Computed values

Within r2SCAN on HSE06 geometries, a N atom occupying an O lattice site neighboring a Si atom occupying a Hf lattice site (NO–SiHf) in hafnium oxide (Pca2$_{1}$) (charge 0, spin 1/2, on the O site with 3 Hf at a mean 2.10 Å, about C1 symmetry, nucleus: Hf with 6 O at 2.10 to 2.22 Å and 1 N at 2.24 Å, 2.24 Å from the atom with the most spin) (remark: this charge is never the stable one; the electron may be partly the host's own; the isotropic part lacks core polarization) is found to have an A$_{iso}$(¹⁷⁷Hf) of -23.5 MHz and a ¹⁷⁷Hf dipolar HFC A$_{dip}$ (A∥ = A$_{iso}$ + 2A_dip) of -0.70 MHz. Within DD-PBE0 on HSE06 geometries, a La atom occupying a Hf lattice site neighboring a Si atom occupying a Hf lattice site (LaHf–SiHf) in HZO (Pc) (polar orthorhombic phase, Hf and Zr in alternate (001) planes, charge 0, spin 1/2, about C1 symmetry, nucleus: Hf with 7 O at 2.07 to 2.20 Å, 2.14 Å from the atom with the most spin) (remark: a lower, rearranged state exists; the isotropic part lacks core polarization) is found to have an A$_{iso}$(¹⁷⁷Hf) of -13.7 MHz and a ¹⁷⁷Hf dipolar HFC A$_{dip}$ (A∥ = A$_{iso}$ + 2A_dip) of -0.49 MHz. Within DD-PBE0 on HSE06 geometries, La on Hf's site next to a vacancy of O in HfSiO4 (I41/amd) (charge 0, spin 1/2, about Cs symmetry, nucleus: Hf with 7 O at 2.04 to 2.25 Å, 3.16 Å from the atom with the most spin) (remark: this charge is never the stable one; the isotropic part lacks core polarization) is found to have an A$_{iso}$(¹⁷⁷Hf) of -4.93 MHz and a ¹⁷⁷Hf dipolar HFC A$_{dip}$ (A∥ = A$_{iso}$ + 2A_dip) of 1.99 MHz.